Computed values

formula & symmetry & case & experimental value & functional & remark & result \\
\hline
In2O3 & C2/m & (001) surface, 19.8 Å film & In2O3 (Ia-3): ionisation energy 8.15 eV & r2SCAN meta-GGA & - & E$_{vac}$ − E$_{VBM}$ 6.71 eV \\
(100) FeCo$_{4}$Ni$_{8}$ surface & C2/m, no. 12 & 11.6 Å film & - & DFT (PBEsol) & - & net magnetic moment μ 1.14 μ_B/atom \\
o-SiP$_{2}$ & Pnma, no. 62 & 2D sheet, 3 layers & - & DFT-LDA & - & electron affinity χ 4.61 eV \\
Nb$_{4}$Mo & - & (110)-oriented film, about 10 Å thick ({310} on the underlying cubic axes), with W for the outermost Nb & - & DFT (PBEsol) & - & nearest-neighbor distance averaged over all atoms 2.666 Å; z$_{max}$ − z$_{min}$ of the atomic positions 8.589 Å; nearest-neighbour distance from a substitution site to the rest of the slab 2.525 Å \\
Cd$_{2}$SnO$_{4}$ & C2/m, no. 12 & - & - & DFT-LDA & - & reciprocal of the direction-averaged inverse hole effective mass 1.255 m_e \\
(11$\bar{2}$0) TlMnAsI$_{6}$ surface & P312, no. 149 & 3.7 Å film & - & r2SCAN meta-GGA & doubtful: it includes the strain energy of another functional's geometry & surface energy per unit area 0.10 J/m² \\
Sr$_{4}$Hf$_{3}$TiO$_{12}$ & P$\bar{1}$, no. 2 & substitutional N on the O site ($\mathrm{N_{O}}$) (site 5 of 6), 1 in 24 & - & HSE06 hybrid DFT & doubtful: it includes the strain energy of another functional's geometry & ΔE$_{sub}$ 5.67 eV \\
CsK$_{2}$CoO$_{2}$ & I4/mmm, no. 139 & substitutional Ba on the Cs site ($\mathrm{Ba_{Cs}}$), 1 in 5 & - & r2SCAN+rVV10 & doubtful & total spin magnetic moment of the cell 9.002 Bohr magnetons \\
(010) Ag$_{2}$GaS$_{3}$ surface & Cc, no. 9 & 17.9 Å film & - & r2SCAN+D4 & - & density of states within about 0.2 eV of the Fermi energy 0.630 states/eV per atom \\
(010) GaAlPSb surface & Cm, no. 8 & 6.1 Å film & - & HSE06 hybrid DFT & - & surface energy per unit area 0.60 J/m² \\
Ta$_{2}$NbFe$_{8}$Ga & P3m1, no. 156 & neutral Ta vacancy ($\mathrm{V_{Ta}}$) (next to 12 Fe, 3 Ga and 1 Nb), 36-atom cell & - & TASK & doubtful: the result may have an error that comes from the set-up or the analysis & total spin magnetic moment of the cell 19.17 Bohr magnetons \\
Zr$_{4}$SeS & C2/m, no. 12 & - & - & PET-OMAD-S (machine-learned potential) & - & bulk modulus 107 GPa \\
(11$\bar{2}$0) LiAuH$_{2}$ surface & R$\bar{3}$m, no. 166 & 11.0 Å film & - & HSE06 hybrid DFT & - & film thickness t from the outermost nuclear positions 9.884 Å; smallest interatomic separation 1.644 Å \\
(001) YCoAl$_{2}$ surface & Cmcm, no. 63 & 10.5 Å film & - & HSE06 hybrid DFT & - & density of states within about 0.2 eV of the Fermi energy 0.463 states/eV per atom \\
(110) Ba$_{3}$Rh surface & Cmcm, no. 63 & 12.2 Å film & - & DFT (PBEsol) & - & vacuum work function 2.36 eV \\
ScNb2B6 & P-31m & neutral Sc vacancy, 54-atom cell & - & DFT (PBEsol) & - & density of states within about 0.4 eV of the Fermi energy 0.190 states/eV per atom \\
TiAuZn$_{2}$ & Fm$\bar{3}$m, no. 225 & - & - & DFT (PBEsol) & without LO-TO splitting & highest phonon wavenumber at q = 0 (without LO–TO splitting) 242 cm⁻¹ \\
Co$_{8}$Pt$_{3}$ & C2/m, no. 12 & - & - & r2SCAN meta-GGA & - & ΔH$_{f}$ -0.09 eV per atom \\
NaPSe$_{3}$ & P$\bar{1}$, no. 2 & neutral Se vacancy ($\mathrm{V_{Se}}$) (site 1 of 3), 30-atom cell & - & r2SCAN meta-GGA & - & theoretical widest gap in the density of states around E$_{F}$ 1.381 eV; theoretical ε(lowest unoccupied) − ε(highest occupied) 1.381 eV \\
Ta12Cr & R-3m & (10-11) surface, 13.8 Å film & - & DFT (PBEsol) & - & density of states within about 0.2 eV of the Fermi energy 1.035 states/eV per atom \\
NaSnGaF$_{6}$ & P312, no. 149 & neutral F vacancy ($\mathrm{V_{F}}$), 27-atom cell, from the pure elements & - & DFT (PBEsol) & - & formation enthalpy 5.20 eV \\
(110) WMo$_{2}$Ge$_{4}$Si$_{2}$ surface & Fmm2, no. 42 & 8.0 Å film & - & r2SCAN meta-GGA & - & surface energy per unit area 1.98 J/m² \\
(10$\bar{1}$1) SrO surface & P6$_{3}$/mmc, no. 194 & 9.0 Å film & bulk SrO (NaCl type, Fm-3m): smallest direct gap 5.79 eV (single crystal, 2 K, direct gap at X point) & rMS-RPBEl & - & theoretical smallest direct gap 2.256 eV \\
Ti$_{2}$Sn$_{3}$Se$_{10}$ & P$\bar{1}$, no. 2 & substitutional Sb on the Sn site ($\mathrm{Sb_{Sn}}$) (site 2 of 2), 1 in 6 & - & HSE06+D3(BJ) & - & density of states within about 0.4 eV of the Fermi energy 0.252 states/eV per atom \\